{"compound": "amorphous InGaZnO4 with a low mass density of 5.53 g cm⁻³", "system": "O atom (bonded to 1 In, 1 Ga and 2 Zn; 2.71 Å from the defect) at an O vacancy holding one H (charge +1; as H on metal; the missing O was bonded to 1 Ga and 3 Zn; nearest metals Ga at 1.9 Å, Zn at 2.1 Å, Zn at 2.7 Å, Zn at 3.3 Å and Zn at 3.4 Å)", "method": "LAK on r2SCAN geometries", "remark": "such values missed their lab check; a learned potential made the glass", "¹⁷O quadrupolar coupling constant C_Q [MHz]": 2.65}